Calculated properties

gaseous Mo(CF3)F5, name: pentafluoro(trifluoromethyl)molybdenum by binary-encounter-Bethe (BEB) theory on G0W0 levels//ωB97X-D3(BJ) (remark: not checked against measurements) -> total electron-impact ionization cross section Q_ion(15 eV) 0.126 Å², total electron-impact ionization cross section Q_ion(20 eV) 1.73 Å², total electron-impact ionization cross section Q_ion(30 eV) 6.14 Å², total electron-impact ionization cross section Q_ion(50 eV) 11.1 Å², total electron-impact ionization cross section Q_ion(70 eV) 13.4 Å², total electron-impact ionization cross section Q_ion(100 eV) 14.6 Å²
gaseous WOF4, name: tetrafluorooxotungsten by binary-encounter-Bethe (BEB) theory on G0W0 levels//ωB97X-D3(BJ) (remark: not checked against measurements) -> total electron-impact ionization cross section Q_ion(15 eV) 0.0384 Å², total electron-impact ionization cross section Q_ion(20 eV) 1.33 Å², total electron-impact ionization cross section Q_ion(30 eV) 4.34 Å², total electron-impact ionization cross section Q_ion(50 eV) 7.62 Å², total electron-impact ionization cross section Q_ion(70 eV) 9.05 Å², total electron-impact ionization cross section Q_ion(100 eV) 9.75 Å²